When a (11-20)-oriented InGaSbAs surface (P3m1, No. 156) (thickness t = 4.3 Å) is calculated with PET-MAD-S 1.6 (machine-learned potential), the E_surf is 0.3 J/m^2.
We ran DFT (PBEsol) on the (10-11) facet of Fe₂Ni intermetallic (P-3m1, No. 164) (thickness t = 9.9 Å) and found that its net magnetic moment μ is 2.0 Bohr magnetons per atom.
When a neutral Mo vacancy in WMoSe3Te (Imm2) (24-atom cell) is calculated with PBE+D3(BJ), the mean radial displacement of the defect's first coordination shell (positive outward) is 0.015 Å and the maximum host-atom displacement is 0.466 Å.
When a (010)-oriented ordered WGe₀.₅Si₁.₅ surface (Amm2, No. 38) (thickness t = 9.1 Å) is calculated with DFT (PBEsol), the WF is 4.4 eV.
We ran DFT (PBEsol) on a (001)-oriented Pd surface (Fd-3m, No. 227) (thickness t = 4.8 Å) and found that its E_surf is 1.8 J/m^2. When Pd (fcc, Fm-3m) is measured, the mean surface energy is 2.1 J/m².
When As substituting for Se (AsSe) (site 1 of 4) in a sheet of Sn₂GeS₂Se₄ (25% As-doped) is calculated with DFT (PBEsol) (remark: doubtful), the net spin magnetisation per cell is 0.277 Bohr magnetons and the maximum local spin moment is 0.051 Bohr magnetons.
When Ti₂CoAl₃ intermetallic (P4mm, No. 99) is calculated with DFT-LDA, the D(E) averaged from about 0.4 eV below to about 0.4 eV above EF is 0.816 states/eV per atom.
We ran PBE+D3(BJ) on a two-dimensional (2D) nanosheet of SnPtS₂Se₂ (P2/m, No. 10) (2 ML) and found that its electron affinity is 4.7 eV.